Calculated properties

| formula | system | theory | remark | result |
|---|---|---|---|---|
| Ti-substituted Pca2₁ ZrO2, 6.25% of cation sites | (001) film with εxx = εyy = -3% in the film plane, one Zr30Ti2O64 SQS supercell, homogeneous reversal, former spacer layers carrying the polarization afterwards and former polar layers acting as spacers | HSE06 on r2SCAN+rVV10 geometries | - | calculated band gap (at the transition state) 4.76 eV |
| polar orthorhombic (Pca21) HfO2 with Nb on 3.12% of the cation sites and N on 1.56% of the anion sites | stress-free, one Hf31NbO63N SQS, most favourable unconstrained ferroelectric reversal path identified in a cell of 32 f.u. | HSE06 on r2SCAN+rVV10 geometries | - | calculated band gap (at the transition state) 4.65 eV |
| vacancy-compensated Y-doped Pca2₁ ZrO2, Y on 6.25% of cation sites and vacancies on 1.56% of O sites | (111) film, biaxial strain ε = -3%, one Zr30Y2O63 quasirandom cell, lowest-lying unconstrained +P to −P path found, 32 f.u. | HSE06 on r2SCAN+rVV10 geometries | - | calculated band gap (at the transition state) 5.21 eV |
| 180° ferroelectric domain wall parallel to (010) in the polar orthorhombic (Pca2_1) phase of ZrO2 | with the tetragonal pattern reversed and the polar layers shifted by half a cell, at -1% biaxial strain across the polar axis | HSE06 on r2SCAN+rVV10 geometries | not checked against measurements | calculated band gap (of a single domain, on the supercell's k-mesh) 5.53 eV; calculated band gap (with the walls, on the supercell's k-mesh) 4.99 eV; valence band edge relative to a single domain's 0.43 eV; conduction band edge relative to a single domain's -0.11 eV |
| rock-salt GaN co-doped with 8.33 at.% Zn and 8.33 at.% Ti (cation basis) | 0 GPa, Ga40Zn4Ti4N48 quasirandom supercell, single configuration | DFT (PBEsol) | the same calculation in HSE06 missed its lab check | calculated band gap (counting any defect levels) 0.89 eV |
| rock-salt GaN co-doped with 4.17 at.% Ca and 4.17 at.% Si (cation basis) | 0 GPa, Ga44Ca2Si2N48 quasirandom supercell, single configuration | HSE06 on r2SCAN+rVV10 geometries | this method missed its lab check | calculated band gap (counting any defect levels) 1.80 eV |
| polar orthorhombic (Pca21) Hf0.5Zr0.5O2 with Cr on 6.25% of the cation sites and compensating vacancies on 1.56% of the O sites | stress-free, one quasi-random Hf15Zr15Cr2O63 cell | HSE06 hybrid DFT | not checked against measurements | calculated band gap (counting any defect levels) 4.41 eV |
| polar orthorhombic (Pca21) HfO2 with Y on 6.25% of the cation sites and Ta on 6.25% of the cation sites | (001) film, εxx = εyy = -2%, single SQS cell (Hf28Y2Ta2O64) | DFT (PBEsol) | not checked against measurements | calculated band gap (counting any defect levels) 3.72 eV |
| wurtzite AlN co-doped with Zn (8.33% of cation sites) and Ti (8.33% of cation sites) | 0 GPa, Al40Zn4Ti4N48 quasirandom supercell, single configuration | r2SCAN meta-GGA | the same calculation in HSE06 missed its lab check | calculated band gap (counting any defect levels) 2.02 eV |
| perovskite cell of 4 SrTiO3 units with co-substitution of 1 Sr by La and 1 Ti by Al | most stable configuration found, (001)-oriented film, +2% in-plane biaxial strain, P1 symmetry | DD-PBE0 on r2SCAN+rVV10 geometries | not checked against measurements; for one orientation of the dopants | calculated band gap 3.59 eV |
| bilayer Ga2S3 in the α-In2Se3 structure with oppositely polarized layers (tetrahedral sides inward, AcBbA BcCaB stacking) | atomic planes listed from the bottom, A/B/C for anions and a/b/c for cations | HSE06 on r2SCAN+rVV10 geometries | not checked against measurements | calculated band gap 2.64 eV |
| magnesium-doped tetragonal ZrO2 (space group P42/nmc) with Mg on 3.12% of its cation sites and compensating vacancies on 1.56% of its O sites | εxx = εyy = +1% referred to the polar phase's (111) plane, this phase's own lowest-energy orientation, one SQS realization, Zr31MgO63 | DFT-LDA | not checked against measurements | calculated band gap (counting any defect levels) 3.92 eV |